DFT results

Crystal & Space group & Case & Theory & Remark & Classical (Franck-Condon) emission energy for radiative hole capture at charge -1 [eV] \\
\hline
monoclinic HfO$_{2}$ & P2$_{1}$/c & hydrogen-zirconium pair (H$_{\mathrm{i}}$–Zr$_{\mathrm{Hf}}$), net spin 1 μB at charge 0 and 0 μB at charge -1, in a metastable form at charge -1 & HSE06 hybrid DFT & one charge is never the lowest (negative U); a lower electronic state was found; the host also self-traps holes; such energies were too low in their lab check & 4.75 \\